According to HSE06 hybrid DFT, Pt on the Si site in beta-Si3N4 (charge -1, spin 1/2, about C1 symmetry, nucleus: N with 2 Si at 1.71 to 1.72 Å and 1 Pt at 2.04 Å, 2.04 Å from the atom with the most spin) has an isotropic ¹⁴N hyperfine coupling a of 7.27 MHz, an axial ¹⁴N hyperfine coupling b (A∥ = a + 2b) of 1.95 MHz, a quadrupole coupling eQVzz/h of ¹⁴N of -3.71 MHz, a field-gradient asymmetry η of 0.76, a net spin on the atom (in its Voronoi cell) of 0.032 electrons and a net s spin on the atom (in its PAW sphere) of 0.003 electrons.